NbV<sub>4</sub>Pt<sub>5</sub> (space group P4/mmm, #123), gold dopant on a platinum site (site 3 of 3), 10% Au; DFT (r2SCAN); DOS near E<sub>F</sub> (about ±0.4 eV): 0.776 states/eV per atom
SrPdAuGa<sub>2</sub> (space group Cmme, #67), neutral palladium vacancy, 30-atom cell; hybrid DFT (HSE06); DOS near E<sub>F</sub> (about ±0.4 eV): 0.391 states/eV per atom
Mo<sub>2</sub>C (space group P-31m, #162), magnesium dopant on a molybdenum site, 1 in 18; r2SCAN+rVV10; DOS near E<sub>F</sub> (about ±0.4 eV): 0.545 states/eV per atom
Nb<sub>3</sub>Te<sub>2</sub> (space group I4/mmm, #139), iodine dopant on a tellurium site, 1 in 10; r2SCAN+D3(BJ); DOS near E<sub>F</sub> (about ±0.4 eV): 0.523 states/eV per atom
ScZrSi (space group P4/nmm), neutral Sc-on-Zr antisite, 24-atom cell; HSE03; DOS near E<sub>F</sub> (about ±0.4 eV): 0.554 states/eV per atom
Zr<sub>2</sub>Ni<sub>12</sub>Si<sub>7</sub> (space group P-3, #147), zinc dopant on a silicon site (6-fold site), 1 in 14; DFT (r2SCAN) (remark: doubtful: the average over energy may be far from the value at the Fermi level itself, and can even change the other way); DOS near E<sub>F</sub> (about ±0.4 eV): 0.498 states/eV per atom
FeNi2GeO6 (space group R3); r2SCAN+rVV10; DOS near E<sub>F</sub> (about ±0.4 eV): 0.241 states/eV per atom; degree of spin polarisation around E<sub>F</sub>: 98.70 %; largest on-site spin moment: 3.985 μB
TiNbAl2 (space group P4/mmm); optPBE-vdW; DOS near E<sub>F</sub> (about ±0.4 eV): 0.637 states/eV per atom
NbV<sub>4</sub>Ru (space group Amm2, #38); DFT-PBEsol; DOS near E<sub>F</sub> (about ±0.4 eV): 0.995 states/eV per atom; energy of mixing ΔE<sub>mix</sub> (reference states: Nb<sub>5</sub>Ru and V<sub>5</sub>Ru, both in space group Cmmm): 39.00 meV/atom
fluorite-type PtSn2 (space group Fm-3m); PBEsol+SOC; DOS near E<sub>F</sub> (about ±0.4 eV): 0.391 states/eV per atom
Sc<sub>6</sub>CuTe<sub>2</sub> (space group P-62m, #189), sulfur dopant on a tellurium site, 1 in 6; mBEEF; DOS near E<sub>F</sub> (about ±0.4 eV): 0.996 states/eV per atom
Y4AlCl5 (space group P-1), Al_{i} (q = 0) defect, 30-atom host supercell; DFT (r2SCAN); DOS near E<sub>F</sub> (about ±0.4 eV): 0.392 states/eV per atom
NbPt7 (space group C2/m), neutral Pt vacancy (next to 1 Nb and 11 Pt), 32-atom cell; r2SCAN+SOC; DOS near E<sub>F</sub> (about ±0.4 eV): 0.816 states/eV per atom
TaSn<sub>2</sub>S<sub>3</sub>Se<sub>3</sub> (space group P3m1, #156); rMS-RPBEl; DOS near E<sub>F</sub> (about ±0.4 eV): 0.227 states/eV per atom
Fe3Sn (space group P63/mmc), Zn substituting for Sn, 1 in 6; HSE12s; DOS near E<sub>F</sub> (about ±0.4 eV): 0.303 states/eV per atom; degree of spin polarisation around E<sub>F</sub>: -33.86 %
LaCo<sub>12</sub>B<sub>6</sub> (space group R-3m, #166); MGGAC; DOS near E<sub>F</sub> (about ±0.4 eV): 0.582 states/eV per atom; degree of spin polarisation around E<sub>F</sub>: -28.16 %; largest on-site spin moment: 1.447 μB [experimental value: ordered moment = 0.55 μB (for Co, 2 K, 18g site, conical structure, neutron diffraction)]
Pt<sub>9</sub>AlSn<sub>2</sub> (space group P4/mmm, #123), neutral aluminum on the tin site, 24-atom cell; DFT-PBEsol; DOS near E<sub>F</sub> (about ±0.4 eV): 0.468 states/eV per atom
TiMo<sub>5</sub>Pt<sub>2</sub> (space group P-4m2, #115), neutral hydrogen interstitial, 32-atom cell; DFT (r2SCAN); DOS near E<sub>F</sub> (about ±0.4 eV): 0.924 states/eV per atom
In<sub>5</sub>BN<sub>3</sub>P<sub>3</sub> (space group P3m1, #156); DFT (LDA); DOS near E<sub>F</sub> (about ±0.4 eV): 0.101 states/eV per atom
YNi<sub>3</sub>Si<sub>3</sub> (space group I4/mmm, #139), copper dopant on a nickel site (5-fold site), 1 in 12; HSE03; DOS near E<sub>F</sub> (about ±0.4 eV): 0.299 states/eV per atom
Mg2Ir5ZnB2 (space group P4/mbm), B_{Mg} (q = 0) defect, 40-atom host supercell; hybrid DFT (HSE06); DOS near E<sub>F</sub> (about ±0.4 eV): 0.219 states/eV per atom
ScPdGa (space group Pnma, #62); hybrid DFT (HSE06); DOS near E<sub>F</sub> (about ±0.4 eV): 0.374 states/eV per atom
Co2Zr3Si4 (space group C2/m), Hf substituting for Zr (8-fold site), 11.1% Hf; hybrid DFT (HSE06); DOS near E<sub>F</sub> (about ±0.4 eV): 0.406 states/eV per atom
ordered Mg<sub>0.5</sub>Cd<sub>0.5</sub>Sn<sub>4</sub>Te<sub>5</sub> (space group P4/m, #83); SOGGA (remark: doubtful); DOS near E<sub>F</sub> (about ±0.4 eV): 0.155 states/eV per atom
CV<sub>2</sub> (space group P-3m1, #164), antimony dopant on a vanadium site, 1 in 18; DFT-PBEsol; DOS near E<sub>F</sub> (about ±0.4 eV): 0.562 states/eV per atom
Sc<sub>2</sub>Zn<sub>3</sub>In<sub>3</sub> (space group Pmmm, #47); HSEsol; DOS near E<sub>F</sub> (about ±0.4 eV): 0.371 states/eV per atom
CaY<sub>2</sub>HfAs<sub>4</sub> (space group P2/m, #10), bismuth dopant on a calcium site, 1 in 4; r2SCAN+SOC; DOS near E<sub>F</sub> (about ±0.4 eV): 0.130 states/eV per atom
SnGe<sub>3</sub>Si<sub>9</sub>C (space group Cm, #8); DFT (r2SCAN); DOS near E<sub>F</sub> (about ±0.4 eV): 0.065 states/eV per atom; Hill shear modulus: 63.94 GPa; modulus of elasticity (Hill average): 154.8 GPa; energy of mixing ΔE<sub>mix</sub> (reference states: Ge<sub>4</sub>Si<sub>9</sub>C and Sn<sub>4</sub>Si<sub>9</sub>C, both in space group Cm): 11.71 meV/atom; Poisson's ratio ν<sub>H</sub> in the Hill approximation: 0.211; speed of sound (longitudinal, polycrystalline): 6.951 km/s
La<sub>5</sub>AgSn<sub>2</sub> (space group I4/mmm, #139), lithium dopant on a silver site, 1 in 4; DFT-PBEsol; DOS near E<sub>F</sub> (about ±0.4 eV): 1.062 states/eV per atom
ZrAlMoN<sub>3</sub> (space group I4mm, #107), sulfur dopant on a nitrogen site (next to 4 Al, 1 Mo and 1 Zr), 6.67% S; DFT (r2SCAN); DOS near E<sub>F</sub> (about ±0.4 eV): 0.361 states/eV per atom
TiMoN<sub>2</sub> (space group P6<sub>3</sub>/mmc, #194); DFT-PBEsol; DOS near E<sub>F</sub> (about ±0.4 eV): 0.401 states/eV per atom
TaTiNb2Zn12 (space group I4/mmm); BEEF-vdW; DOS near E<sub>F</sub> (about ±0.4 eV): 0.456 states/eV per atom